Task: estimate the r²SCAN ΔSCF result for a beryllium–titanium defect pair (BeGa–TiGa) in monoclinic Ga2O3 (charge 0, on the Ga site with 4 O at 1.84 to 1.87 Å and the Ga site with 6 O at 1.94 to 2.08 Å, atom: Be with 4 O at 1.61 to 1.87 Å, part of the defect) (remark: such values missed their lab check, which had only other elements; functionals differ on Be's initial-state shifts).
Answer: initial-state contribution to the Be 1s core-level shift relative to substitutional Be on the Ga site in charge state -1 0.58 eV and core-hole screening contribution to the Be 1s binding-energy shift with respect to substitutional Be_Ga with charge -1 0.02 eV

Q: What does ωB97M-V//ωB97X-D3(BJ) give for gaseous Mo(HCOO)Br3 (remark: the singlet is spin-contaminated, so the true gap may be twice this)?
A: The ΔEST (singlet minus triplet) is 35.5 kJ mol⁻¹.

Q: What does transition-state theory on RPBE//r²SCAN+rVV10 give for the reaction O-AlMe(OiPr)* + N2H4 → O-Al(OiPr)(NHNH2)* + CH4 (co-reactant's ligand exchange; following O-H* + AlMe2(OiPr) → O-AlMe(OiPr)* + CH4; the grafted Al is bonded to one O and one OH of the surface) on SiO2(101) (α-cristobalite, 4.9 single silanols/nm²) (1.63 nm² cell) (remark: r2SCAN+rVV10 missed its lab check on barriers)?
A: The log10 of the reaction rate per free site (s⁻¹) from the gas phase at 1 Torr and 100 °C is -11.0, the log10 of the reaction rate per free site (s⁻¹) from the gas phase at 1 Torr and 200 °C is -8.4, the log10 of the reaction rate per free site (s⁻¹) from the gas phase at 1 Torr and 300 °C is -6.7, the log10 of the reaction rate per free site (s⁻¹) from the gas phase at 1 Torr and 400 °C is -5.5, the log10 of the rate constant (s⁻¹) for reaction from the adsorbed state at 100 °C is -4.4 and the log10 of the rate constant (s⁻¹) for reaction from the adsorbed state at 200 °C is -0.8.

Task: estimate the r²SCAN result for tungsten on the gallium site with added hydrogen near the interface of a-HfO2 on a-InGaZnO4 (1.4 Å into the amorphous InGaZnO4 from interface 1) (remark: one site in one model; not checked against measurements).
Answer: binding energy of H relative to a free H atom (positive if bound), charge state +1 before and after binding 3.00 eV

Task: estimate the r²SCAN on r²SCAN+rVV10 geometries result for the reaction Si-H + H2S → Si-SH + H2 of one molecule with one Si-H bond in H12Si108 model of a-Si:H with 10% H (at one 1.49 Å bond picked for a low transition state, with the attacked Si bonded to 1 H and 3 Si, and the leaving H to 1 Si) (remark: barely checked against measurements; a learned potential made the glass; other bonds change too; probably about 0.2 eV too low, to judge by coupled cluster on molecules).
Answer: barrier height from the molecule's lowest-energy configuration adjacent to the bond 1.73 eV

Task: estimate the G0W0@ωB97X-D3(BJ)//ωB97X-D3(BJ) result for gaseous Y(NH2)3 (name: triamidoyttrium) (remark: not checked against measurements).
Answer: binding energy of occupied level 7 counted down from the HOMO, degenerate levels counted once 31.6 eV

Task: estimate the HSE result for a magnesium–titanium defect pair (MgZr–TiZr) in monoclinic O2Zr (in its lowest form at each charge) (remark: the pair may not be bound; the supercell may bias an open shell's anisotropy; its two charges lie on unlike sites or axes; not checked against measurements).
Answer: ε(-2/-3) − E_VBM at ΔV/V = -1.5% (hydrostatic) 4.378 eV, ε(-2/-3) − E_VBM at ΔV/V = +1.5% (hydrostatic) 4.251 eV, (-2/-3) charge transition level above the VBM at -2% biaxial strain in the (001) plane 4.592 eV, (-2/-3) charge transition level above the VBM at +2% biaxial strain in the (001) plane 4.088 eV, defect level E(-2/-3) − Ev, uniaxially stressed along [100] to -1% strain 4.363 eV and defect level E(-2/-3) − Ev, uniaxially stressed along [100] to +1% strain 4.243 eV

Q: What does harmonic transition-state theory on rev-vdW-DF2 give for the reaction Ni(EtCp)* + O* → Ni(cyclo[C(CHCH3)CHCHCHCH])* + OH* on Ni(111) (remark: this method missed its lab check on barriers; an adsorbate's ring lies on the surface, and has nearly left its metal; the barrier may be too low, as DFT didn't follow the whole path)?
A: The log10 of the reverse rate constant in s⁻¹ at 300 °C, per site at unit coverages is 7.4.

Q: What does r²SCAN give for an O atom (bonded to 1 In, 1 Ga and 1 Zn; 3.89 Å from the defect) at interstitial H (charge +1; as a hydroxyl; nearest metals Zn at 2.3 Å, Ga at 2.6 Å, In at 2.6 Å, In at 2.7 Å and Ga at 2.9 Å) in non-crystalline In–Ga–Zn oxide with [In]:[Ga]:[Zn] = 2:3:1 (remark: not checked against measurements; a learned potential made the glass; without the cell's charged background, about 0.2 eV higher per unit of positive charge; with the core hole its sign may differ)?
A: The initial-state O 1s core-level shift (CLS) from the mean O binding energy in the defect-free film is -0.38 eV and the O 1s binding energy shift without final-state effects, relative to the same atom in the absence of the defect is 0.17 eV.

Q: What does RPBE//rev-vdW-DF2 give for Sc(N(CH3)2)3 adsorbed on Al/Sc-terminated Al3Sc(111) precovered with 6.9 CH3 per nm² (2.03 nm² cell) (remark: the same calculation in rev-vdW-DF2 missed its lab check on clean surfaces)?
A: The adsorbate binding energy (negative = attractive) is 0.24 eV.

Task: estimate the r²SCAN+rVV10 result for the nonpolar orthorhombic Pbcn polymorph of Hf0.5Zr0.5O2 at an Sn cation fraction of 6.25% (clamped to the polar phase's (111) plane at +2% biaxial strain, in its own lowest orientation, one quasi-random Hf15Zr15Sn2O64 cell) (remark: not checked against measurements).
Answer: ΔE vs. polar Pca21 film 44.1 meV per formula unit

Q: What does a mean-field microkinetic model on r²SCAN+rVV10//rev-vdW-DF2 (worse than guessing on published processes) give for thermal ALD of MoSi2 on Mo/Si-terminated tetragonal MoSi2(110) from MoH2Cp2, then SiH2I2 (doses: 10 Pa for 2 s then 100 Pa for 10 s, with 5 s purges) (remark: this model missed its lab check; the precursor already loosens a ligand as it lands; the model has no sink for the precursor's carbon, so any that stays limits growth; no growth of MoSi2, with solid SiC favoured; that may be false, as this functional puts deposition too far uphill)?
A: The net growth per cycle of molybdenum at a deposition temperature of 100 °C is 0.00 atoms/nm² and the net growth per cycle of silicon at a deposition temperature of 100 °C is 0.00 atoms/nm².